Calculated properties

| crystal | symmetry | case | theory | remark | result |
|---|---|---|---|---|---|
| tetragonal K2MnV2O7 | P-42_1m, No. 113 | Zr atom occupying a vanadium lattice site (Zr_V), 1 in every 4 substituted | LAK | - | net spin moment of the cell 9 μB; largest spin moment on one atom 4.261 μB |
| wurtzite GaN | P63mc | neutral Ga-on-N antisite, under +0.75% of biaxial strain in the (0001) plane, 36-atom cell | r2SCAN meta-GGA | doubtful: the cell isn't fully relaxed | net spin moment of the cell 2 μB; largest spin moment on one atom 0.225 μB |
| Sn2SSe3 | P3m1 | Bi substituting for Sn (next to 6 Se), 12.5% Bi | PBE+D3(BJ) | doubtful: the moment doesn't fit the electron count, so bands are partly filled on this k-mesh | net spin moment of the cell 0.539 μB; largest spin moment on one atom 0.043 μB |
| trigonal Hf2Si3C5 | P3m1, No. 156 | neutral Si monovacancy (V_Si) (site 3 of 3), periodic cell with 30 atoms | GGA-PBEsol | - | net spin moment of the cell 1.997 μB; largest spin moment on one atom 0.234 μB |
| tetragonal LiBO2 | I-42d, No. 122 | neutral H interstitial (H_i), periodic cell with 32 atoms | PBEsol+D3 | - | net spin moment of the cell 1 μB; largest spin moment on one atom 0.436 μB |
| monoclinic ordered Sn0.5Si0.5O2 | Pc, No. 7 | N atom occupying an O lattice site (N_O) (site 3 of 4), dopant: N, 6.25% | r2SCAN meta-GGA | - | net spin moment of the cell 1 μB |
| orthorhombic YSc4N5 | Immm, No. 71 | Pb atom occupying a Sc lattice site (Pb_Sc) (site 2 of 2), 1 in every 12 substituted | PBE+rVV10L | - | net spin moment of the cell 0.957 μB; largest spin moment on one atom 0.201 μB |
| trigonal Ga4Te2SeS | P3m1, No. 156 | Si atom occupying a Ga lattice site (Si_Ga) (site 3 of 8), dopant: Si, 12.5% | PBE+D3(BJ) | doubtful | net spin moment of the cell 0.157 μB; largest spin moment on one atom 0.017 μB |
| trigonal In3GaSe2S2 | P3m1, No. 156 | Cd atom occupying an In lattice site (Cd_In) (next to 1 In and 3 S), 1 in every 12 substituted | PBEsol+D3 | doubtful: a missing or small moment may come from starting with too little spin, or none | net spin moment of the cell 0.000 μB; largest spin moment on one atom 0.000 μB |
| trigonal Cs4Au6S5 | P31m, No. 157 | neutral Au monovacancy (V_Au), periodic cell with 30 atoms | GGA-PBEsol | - | net spin moment of the cell 1 μB; largest spin moment on one atom 0.158 μB |
| InAl3As4 | P-4m2 | neutral Al vacancy (site 2 of 2), 32-atom cell | DFT-LDA | doubtful | net spin moment of the cell 0.002 μB; largest spin moment on one atom 0.000 μB |
| ilmenite-type LiAsO3 | - | F atom occupying an O lattice site (F_O), 1 in every 24 substituted | GGA-PBEsol | - | net spin moment of the cell 1 μB; largest spin moment on one atom 0.264 μB |
| rhombohedral InGaS3 | R32, No. 155 | Ge atom occupying a Ga lattice site (Ge_Ga), dopant: Ge, 25% | AM05 | doubtful: the moment doesn't fit the electron count, so bands are partly filled on this k-mesh | net spin moment of the cell 0.848 μB; largest spin moment on one atom 0.162 μB |
| tetragonal SrAu2Se4 | I4_1/a, No. 88 | neutral Se-on-Au antisite defect (Se_Au), periodic cell with 28 atoms | GGA-PBEsol | doubtful | net spin moment of the cell 0.442 μB; largest spin moment on one atom 0.063 μB |
| orthorhombic V2O5 | Pnma, No. 62 | neutral O monovacancy (v_O) (site 1 of 4), periodic cell with 28 atoms | GGA-PBE | - | net spin moment of the cell 2.001 μB |
| Al2SeS | P-6m2 | neutral Al-on-Se antisite, 32-atom cell | r2SCAN+D3(BJ) | doubtful | net spin moment of the cell 1 μB |
| trigonal Al4TeSe2S | P3m1, No. 156 | Zn atom occupying an Al lattice site (Zn_Al) (site 4 of 4), +0.75% biaxial strain in the (0001) plane (indexed on the ordered cell), 1 in 16 | PBE+D3(BJ) | doubtful: the moment doesn't fit the electron count, so bands are partly filled on this k-mesh | net spin moment of the cell 0.585 μB; largest spin moment on one atom 0.029 μB |
| GaSc3O6 | R-3 | neutral Sc vacancy (site 1 of 2), 40-atom cell | r2SCAN meta-GGA | - | net spin moment of the cell 3 μB; largest spin moment on one atom 0.314 μB |
| rhombohedral BaSrTi2O6 | R3m, No. 160 | Bi atom occupying a Ti lattice site (Bi_Ti) (site 2 of 2), 1 in every 8 substituted | r2SCAN+rVV10 | doubtful | net spin moment of the cell 0.481 μB; largest spin moment on one atom 0.065 μB |
| layered Li2MnO3 | C2/m | neutral Mn vacancy, 36-atom cell | GGA-PBEsol | doubtful: the moment doesn't fit the electron count, so bands are partly filled on this k-mesh | net spin moment of the cell 0.727 μB; largest spin moment on one atom 2.264 μB |
| MoSSe | Cm | Bi substituting for Mo (next to 2 S and 4 Se), 1 in 8 | HSE03 | doubtful: the moment doesn't fit the electron count, so bands are partly filled on this k-mesh | net spin moment of the cell 1.498 μB; largest spin moment on one atom 0.330 μB |
| hexagonal LaCeCl6 | P-6, No. 174 | neutral Kr interstitial (Kr_i), periodic cell with 24 atoms | SCAN | - | net spin moment of the cell 3 μB; largest spin moment on one atom 0.982 μB |
| trigonal InAl2N3 | P3m1, No. 156 | neutral Al monovacancy (V_Al) (site 4 of 4), periodic cell with 36 atoms | r2SCANh | - | net spin moment of the cell 2.995 μB; largest spin moment on one atom 0.484 μB |
| wurtzite ZnS | P6_3mc, No. 186 | Br atom occupying a S lattice site (Br_S), 5.56% Br-doped, under -0.5% (0001) epitaxial strain | GGA-PBE | doubtful | net spin moment of the cell 0.260 μB; largest spin moment on one atom 0.014 μB |